Simulation summary

We ran rev-vdW-DF2 on r2SCAN+rVV10 geometries on the reaction Si-F + H2 → Si-H + HF of one molecule with one Si-F bond in F-doped silicon oxide (SiOF) with 7 at.% F (amorphous Si₃₆F₈O₆₈ model) (local geometry of one 1.59 Å bond selected for an energetically low transition state: target Si 1.59 Å from its F and 1.61, 1.61 and 1.61 Å from its three O, outgoing F linked to 1 Si) (remark: the same calculation in r2SCAN+rVV10 missed its lab check on reaction energies; the glass is a bond-switching model) and found that its reaction energy ΔE (from the isolated molecule and bare glass, byproduct released as gas, negative if favorable) is 1.35 eV.

When the reaction [C5H7O2]* + Ru(dmbd)(CO)3 → [C5H7O2]Ru(dmbd)(CO)2* + CO (Ru(dmbd)(CO)3 = tricarbonyl(2,3-dimethylbutadiene)ruthenium) at a full inhibitor layer of acetylacetone (enol) (bound by Hacac → C5H7O2* + ½ H2; 2.5 per nm²), less one molecule per cell, on bare (0001) face of ruthenium (1.57 nm² surface unit cell) is calculated with rev-vdW-DF2//r2SCAN+rVV10 (remark: not checked against measurements; a spectator ligand has slipped on or left its metal; other bonds change too), the ΔE_rxn (separated reactants → adsorbed products) is -1.23 eV.